Calculated properties

PBEsol predicts that tetragonal Na3GaI4(100) surface (space group I4/mmm) (12.8 Å film) has a surface energy per unit area of 0.1 J m-2.

r²SCAN predicts that rhombohedral PtAuMg2 (space group R-3m) has a volume per atom of 17 Å3/atom.

PBEsol predicts that a neutral silver antisite on the palladium site (Ag(Pd)) in tetragonal Ca4PdAg (space group P4/mmm) (24-atom cell, from the pure elements) has a formation energy of 1.0 eV.

PBEsol predicts that rhombohedral Ag6Al(0001) surface (space group R-3) (9.3 Å film) has a surface energy per unit area of 1.0 J m-2.